Q: What does DFT-r2SCAN give for Sc₄GeC₂S [No. 187]?
A: The Re(ε) at 633 nm is 5.5 and the imaginary dielectric function ε2(633 nm) is 14.

Q: What does DFT-r2SCAN give for Mo₂CoNi [No. 47]?
A: The Re(ε) at 633 nm is -2.6 and the imaginary dielectric function ε2(633 nm) is 31.

Q: What does DFT-r2SCAN give for Pd8Bi2Se [C2/m]?
A: The Re(ε) at 633 nm is -2.1 and the imaginary dielectric function ε2(633 nm) is 21.

Task: estimate the DFT-r2SCAN result for Mg₂Rh₃Ge₂ [No. 160].
Answer: Re(ε) at 633 nm -5.2 and imaginary dielectric function ε2(633 nm) 20

Q: What does DFT-r2SCAN give for HfZrSi₂ [No. 11]?
A: The Re(ε) at 633 nm is 0.75 and the imaginary dielectric function ε2(633 nm) is 20.

Task: estimate the DFT-r2SCAN result for MgPdAg [No. 194].
Answer: Re(ε) at 633 nm -10 and imaginary dielectric function ε2(633 nm) 3.4

Q: What does DFT-r2SCAN give for Nb2Rh9Ga [P4/mmm]?
A: The Re(ε) at 633 nm is 0.52 and the imaginary dielectric function ε2(633 nm) is 40.

Task: estimate the DFT-r2SCAN result for Ti₂CrRu [No. 123].
Answer: Re(ε) at 633 nm 12 and imaginary dielectric function ε2(633 nm) 30

Q: What does DFT-r2SCAN give for ZrNiCuAl [P63mc]?
A: The Re(ε) at 633 nm is 13 and the imaginary dielectric function ε2(633 nm) is 17.

Q: What does DFT-r2SCAN give for SrPdAl₃ [No. 63]?
A: The Re(ε) at 633 nm is -7.5 and the imaginary dielectric function ε2(633 nm) is 17.

Task: estimate the DFT-r2SCAN result for MgZn₃ [No. 59].
Answer: Re(ε) at 633 nm -25 and imaginary dielectric function ε2(633 nm) 40

Task: estimate the DFT-r2SCAN result for Sr₂Pd₃Cu [No. 166].
Answer: Re(ε) at 633 nm 1.2 and imaginary dielectric function ε2(633 nm) 21

Task: estimate the DFT-r2SCAN result for HfTi7N8 [Fm-3m].
Answer: Re(ε) at 633 nm -9.4 and imaginary dielectric function ε2(633 nm) 2.2

Q: What does DFT-r2SCAN give for Nb5Pd [Cmmm]?
A: The Re(ε) at 633 nm is -15 and the imaginary dielectric function ε2(633 nm) is 29.

Task: estimate the DFT-r2SCAN result for Ag₅Zn₈ [No. 217].
Answer: Re(ε) at 633 nm -17 and imaginary dielectric function ε2(633 nm) 29

Task: estimate the r²SCAN+rVV10 result for Ca2NiGe [R3m].
Answer: Re(ε) at 633 nm -4.0 and imaginary dielectric function ε2(633 nm) 7.5

Q: What does DFT-r2SCAN give for Tl2Ta2O7 [Fd-3m]?
A: The Re(ε) at 633 nm is 3.9 and the imaginary dielectric function ε2(633 nm) is 0.09.

Task: estimate the DFT-r2SCAN result for Sc₂CuAu [No. 123].
Answer: Re(ε) at 633 nm -3.2 and imaginary dielectric function ε2(633 nm) 7.0

Q: What does DFT-r2SCAN give for Nb4C3P [P63/mmc]?
A: The Re(ε) at 633 nm is -8.6 and the imaginary dielectric function ε2(633 nm) is 30.

Task: estimate the DFT-r2SCAN result for Mg₄Rh₂AgAu [No. 166].
Answer: Re(ε) at 633 nm -8.7 and imaginary dielectric function ε2(633 nm) 11

Q: What does DFT-r2SCAN give for BaIr₅Si₃ [No. 63]?
A: The Re(ε) at 633 nm is 2.0 and the imaginary dielectric function ε2(633 nm) is 17.

Task: estimate the DFT-r2SCAN result for Zr₃Tc₂Au [No. 123].
Answer: Re(ε) at 633 nm 6.5 and imaginary dielectric function ε2(633 nm) 23

Task: estimate the DFT-r2SCAN result for Au₅Zn₂Al [No. 55].
Answer: Re(ε) at 633 nm -17 and imaginary dielectric function ε2(633 nm) 18

Task: estimate the DFT-r2SCAN result for Nb₆CoAl [No. 200].
Answer: Re(ε) at 633 nm -11 and imaginary dielectric function ε2(633 nm) 33

Q: What does DFT-r2SCAN give for TiPd₄Cu₅ [No. 2]?
A: The Re(ε) at 633 nm is -5.0 and the imaginary dielectric function ε2(633 nm) is 36.

Q: What does DFT-r2SCAN give for AgAl [No. 166]?
A: The Re(ε) at 633 nm is -25 and the imaginary dielectric function ε2(633 nm) is 21.

Q: What does DFT-r2SCAN give for Mg₃Au₂Zn [No. 123]?
A: The Re(ε) at 633 nm is -32 and the imaginary dielectric function ε2(633 nm) is 12.

Q: What does DFT-r2SCAN give for AgIn2Ga2 [Ibam]?
A: The Re(ε) at 633 nm is -29 and the imaginary dielectric function ε2(633 nm) is 24.

Task: estimate the DFT-r2SCAN result for Y₃Mg₃Pd₂Cu [No. 189].
Answer: Re(ε) at 633 nm -9.9 and imaginary dielectric function ε2(633 nm) 16

Task: estimate the r²SCAN+rVV10 result for Ta2PtSe4S2 [C2/m].
Answer: Re(ε) at 633 nm 10 and imaginary dielectric function ε2(633 nm) 5.6

Q: What does DFT-r2SCAN give for Pt₂CuSn [No. 139]?
A: The Re(ε) at 633 nm is -0.54 and the imaginary dielectric function ε2(633 nm) is 12.

Q: What does DFT-r2SCAN give for YHf₂Ir₂ [No. 139]?
A: The Re(ε) at 633 nm is 1.7 and the imaginary dielectric function ε2(633 nm) is 15.